Simulation summary

r2SCAN gives Mg2Ir5SiB2 (#127) an electrons per atom (filled shells, Ir 5d) of 8.1, a band centre from the Fermi level (filled shells, Ir 5d) of -3.70 eV, an electrons per atom (filled shells, Si 3p) of 2.9, a band centre from the Fermi level (filled shells, Si 3p) of -5.42 eV, an electrons per atom (filled shells, B 2p) of 2.7 and a band centre from the Fermi level (filled shells, B 2p) of -5.63 eV. r2SCAN gives Ti5Ru4Au (P4/mmm) a mean interband ε2 from 800 to 2500 nm of 33. r2SCAN gives Pr2Ta3O8Se2 (#58) a formation energy of -3.00 eV per atom. r2SCAN shifted to the HSE06 gap gives YBi2PuO8 (#12) a computed onset above band gap of 0.12 eV, an onset of direct absorption at 10 per μm of 2.40 eV, a direct absorption at 589 nm of 0.00 per μm and an efficiency of an ideal solar cell 0.5 μm thick by direct absorption of 18.6 %.